1. Na2CO3 in C2/m, +1% uniaxial strain along [001]: PBE+D3 electron effective mass m* 0.61 m_e
2. Pb4SSe3 in Pmm2: GLLB-SC (remark: doubtful) electron effective mass m* 0.18 m_e
3. InLiSeTe in I2_12_12_1, no. 24, under biaxial strain of -0.75% in the (001) plane: PBE electron effective mass m* 0.21 m_e
4. ScBN2 in P3m1, on the lattice of AlBN2: PBEsol (remark: doubtful) electron effective mass m* 0.57 m_e
5. Sb2O5 in P21/c: PBEsol electron effective mass m* 0.20 m_e
6. MgZn3O4 in P3m1, +3% biaxial strain in the (0001) plane, other dimensions held: PBE electron effective mass m* 0.19 m_e
7. orthorhombic CaHfO3, under biaxial strain of +1.5% in the (100) plane, other dimensions fixed: PBE electron effective mass m* 0.81 m_e
8. matlockite-type BrFSr, -2% uniaxial strain parallel to [110]: PBE electron effective mass m* 0.33 m_e